formula, symmetry, case, theory, remark, room-temperature resistivity [micro-ohm cm]
Y2GeSi2, Immm, -, DFT (r2SCAN), -, 27.5
PtAuAgIn, "P42/mmc, #131", -, DFT (r2SCAN), -, 9.5
SrCa3Cu2, "P4mm, #99", -, DFT (r2SCAN), -, 19.0
YRu2Ga2B, "P4/mmm, #123", -, DFT (r2SCAN), -, 25.8
Hf3TaC2N2, "P4/mmm, #123", -, DFT (r2SCAN), -, 27.5
Hf2GaN, "R3m, #160", -, DFT (PBEsol), -, 21.8
NbNiAs, P-62m, on the lattice of MoNiAs, DFT (r2SCAN), -, 56.4
ScZrRuIr, "F-43m, #216", -, DFT (PBEsol), -, 12.5
HfNbN2, "P63/mmc, #194", cell parameters taken from HfZrN2, DFT (PBEsol), doubtful, 129.3
BaAuMg2Si, "I4mm, #107", -, DFT (PBEsol), -, 16.7
IrCu2, Immm, -, DFT (r2SCAN), -, 7.1
LaAuZn2Si, Imm2, -, DFT (r2SCAN), -, 20.2
AuAg, I41/amd, -, DFT (r2SCAN), -, 3.1
LaAgZnAl2, "I-4m2, #119", -, DFT (r2SCAN), -, 15.3
Zr2CN, I41/amd, -, DFT (PBEsol), -, 12.7
CaPd2PSb, "I4mm, #107", -, DFT (PBEsol), -, 27.5